Within HSE06, monoclinic Fr2SiS4 (C2/m) is found to have a calculated band gap of 3.74 eV. tetragonal MgNiO2 (I4_1/amd) was studied in HSE06, where its calculated band gap equals 5.00 eV. monoclinic K2Mn2Si3O9 (Pc) was studied in r²SCAN+U, where its calculated band gap equals 3.05 eV. monoclinic Bi3ZrNbO9 (P2_1) was studied in HSE06, where its calculated band gap equals 4.09 eV. tetragonal Ti4ZnAl4 (I4/mmm) was studied in r2SCAN, where its calculated band gap equals 0.00 eV. cubic Ag6MnGeS8 (F-43m) was studied in HSE06, where its calculated band gap equals 0.00 eV. triclinic C14H20Cl2N4O4 (P-1) was studied in HSE06, where its calculated band gap equals 3.68 eV. Within HSE06, triclinic Rb2SnTe2S (P-1) is found to have a calculated band gap of 2.36 eV. Within r2SCAN, cubic Ba2ZrGeO6 (Fm-3m) is found to have a calculated band gap of 4.49 eV. C5H4N2O5Pb (P21/c) was studied in r²SCAN+rVV10, where its calculated band gap equals 3.57 eV. Within HSE06, rhombohedral zinc thioindate (R3m) is found to have a calculated band gap of 1.08 eV. As measured, ZnIn2S4 (layered) has a band gap of 2.87 eV (300 K, E perpendicular to c, absorption). Within r2SCAN, YCo3B2 (P6/mmm) is found to have a calculated band gap of 0.00 eV. Measurements on it find a band gap of 0 eV (a metal, no gap). tetragonal Ac2CuO4 (I4/mmm) was studied in r²SCAN+U, where its calculated band gap equals 1.58 eV. Ba3SrFe2O9 (P-3m1) was studied in HSE06, where its calculated band gap equals 1.46 eV. orthorhombic BiGe2Te4 (Cmcm) was studied in r²SCAN+rVV10, where its calculated band gap equals 0.00 eV. triclinic Ba2Cu7(AsO4)6 (P-1) was studied in HSE06, where its calculated band gap equals 3.62 eV.